DFT results

compound, space group, system, functional, remark, result
Ni3Sn-type Ti3In, -, "In-site Cu (Cu_In), 25% Cu-doped", DFT-PBEsol, -, density of states within about 0.4 eV of the Fermi level 1.359 states/eV per atom
TiCo6Si6 (titanium cobalt silicide), No. 162, "Si-site Sb (Sb_Si) (site 1 of 3), 1-in-18 replacement", DFT-PBEsol, -, density of states within about 0.4 eV of the Fermi level 0.680 states/eV per atom; spin polarisation near the Fermi level -0.44 %; largest spin moment on one atom 0.081 μB
W-Al compound WAl5, No. 182, "Al-site vanadium (site 1 of 3), 1-in-40 replacement", DFT-PBEsol, -, density of states within about 0.4 eV of the Fermi level 0.263 states/eV per atom
AuCu2, I41/amd, -, HISS, -, density of states within about 0.4 eV of the Fermi level 0.198 states/eV per atom
Ba2CuO2F2, No. 139, "neutral Ba monovacancy (V_Ba), 35 atoms per supercell", DFT-HSE06, -, density of states within about 0.4 eV of the Fermi level 0.111 states/eV per atom
Ga2Al4N5P, P3m1, -, DFT-r2SCAN, -, density of states within about 0.4 eV of the Fermi level 0.042 states/eV per atom
Rh-Ru-Ni compound RhRu3Ni2, No. 6, -, HSEsol, "doubtful: a missing or small moment may come from starting with too little spin, or none", density of states within about 0.4 eV of the Fermi level 0.822 states/eV per atom
MnCr2WO8 (manganese chromium tungsten oxide), No. 65, -, DFT-HSE06, not the ground state, density of states within about 0.4 eV of the Fermi level 0.012 states/eV per atom; largest spin moment on one atom 2.908 μB
Zr4SnC2Sb, No. 187, "neutral H at an interstitial site (H_i), 32 atoms per supercell", DFT-PBEsol, -, density of states within about 0.4 eV of the Fermi level 0.405 states/eV per atom
ZrReSe4 (zirconium rhenium selenide), -, "Re-site In (In_Re) in a sheet, 1-in-6 replacement", DFT-r2SCAN, -, density of states within about 0.4 eV of the Fermi level 0.405 states/eV per atom
Ti-Ir-In compound Ti3Ir4In, No. 123, "In-site Hg (Hg_In), 1-in-4 replacement", BLYP, -, density of states within about 0.4 eV of the Fermi level 0.672 states/eV per atom
YIrAsO, No. 129, "Ir-site Pt (Pt_Ir), 1-in-8 replacement", DFT-PBEsol, -, density of states within about 0.4 eV of the Fermi level 0.341 states/eV per atom
ZrAuIn, P63mc, "Hf substituting for Zr, 1 in 12", EV93, -, density of states within about 0.4 eV of the Fermi level 0.354 states/eV per atom
Mg-Nb-Pd compound MgNbPd6, No. 123, -, r2SCAN+SOC, -, density of states within about 0.4 eV of the Fermi level 0.491 states/eV per atom
ordered HfSe1.5Te0.5, No. 156, "Te-site As (As_Te) (site 1 of 2), 1-in-8 replacement", HSE06+D3(BJ), -, density of states within about 0.4 eV of the Fermi level 0.083 states/eV per atom
Zr-Pd-In compound ZrPdIn5, No. 123, "Pd-site Cu (Cu_Pd), 1-in-4 replacement", DFT-PBEsol, -, density of states within about 0.4 eV of the Fermi level 0.493 states/eV per atom